compound, symmetry, case, functional, remark, result
MoNb6In, "Pm-3, no. 200", -, DFT-PBEsol, -, electrical resistivity at 300 K 47 micro-ohm cm
PdTeSe, "P3m1, no. 156", -, DFT-PBEsol, -, atomic volume 21 Å³ per atom
FeCu2Ga4, "I4/mmm, no. 139", "biaxially strained by -3% in the (100) plane, cell otherwise fixed", hybrid DFT (HSE06), without LO-TO splitting, highest optical phonon frequency at Γ 336 1/cm
MnGaGe, "P4/nmm, no. 129", +2.25% shear deformation between [110] and [001], hybrid DFT (HSE06), without LO-TO splitting, highest optical phonon frequency at Γ 240 1/cm
TaMo3, "Cmcm, no. 63", -, DFT (r2SCAN), -, atomic volume 16 Å³ per atom
SrMg2H6, "P4/mmm, no. 123", at 4 GPa, DFT (r2SCAN), without LO-TO splitting, highest optical phonon frequency at Γ 1969 1/cm
KNaMg2Sn4O10F2, "C2/m, no. 12", -, B3LYP, -, calculated Eg^dir 3.871 eV
NdRuAsO, "P4/nmm, no. 129", -, hybrid DFT (HSE06), -, calculated band gap Eg 0.0 eV
LiAgGa2S4, "I-4, no. 82", -, DFT-PBEsol, -, electron effective mass m* 0.22 m0
Al8P5Sb3, "Pm, no. 6", "biaxially strained by +2.25% in the (010) plane, cell otherwise fixed", hybrid DFT (HSE06), -, average nearest-neighbor distance 2.463 Å; minimum first-shell coordination distance d_min of Sb 2.614 Å; maximum distance from Sb to its first-shell neighbors 2.717 Å
W2IrRu, Cmmm, -, DFT-PBEsol, -, B0 347 GPa
In2Al3P5, "Imm2, no. 44", -, DFT (r2SCAN), -, "wavenumber of the lowest-lying optical phonon at the Brillouin zone centre (negative if imaginary) 64.58 1/cm; κl,avg (300 K) 27.42 W/(m·K); average κL at room temperature (isotopically pure) 27.47 W/(m·K)"
MgCd3Te3S, "Cm, no. 8", -, HSEsol, -, calculated band gap Eg 1.9 eV
B2Al4N3As3, "P3m1, no. 156", -, DFT-PBEsol, -, wavenumber of the lowest-lying optical phonon at the Brillouin zone centre (negative if imaginary) -43.53 1/cm
Ba3SiS4O, R3m, -, hybrid DFT (HSE06), -, calculated band gap Eg 3.9 eV
Ag2S, "Cmcm, no. 63", -, DFT-PBEsol, -, wavenumber of the lowest-lying optical phonon at the Brillouin zone centre (negative if imaginary) 27.65 1/cm